zinc-blende carborundum | DFT (PBE) (remark: doubtful: it includes the strain energy of another functional's geometry) | energy difference ΔE with respect to the Cm phase: -267.3 meV/atom
LiNbO3-type zinc tin trioxide | rigid-ion Morse (force field) | energy difference ΔE with respect to the Cm phase: -259.1 meV/atom
zinc-blende SiGe in F-43m | PET-OMAD-S (machine-learned potential) | energy difference ΔE with respect to the Cm phase: 0.57 meV/atom
ditantalum pentoxide in No. 139 | DFT (r2SCAN) | energy difference ΔE with respect to the Cm phase: 119.2 meV/atom
Bi2SeTe2 in No. 160 | GFN1-xTB (tight binding) | energy difference ΔE with respect to the Cm phase: 0.07 meV/atom
cobalt monoaluminide in No. 166 | SevenNet-0 (machine-learned potential) | energy difference ΔE with respect to the Cm phase: 156.8 meV/atom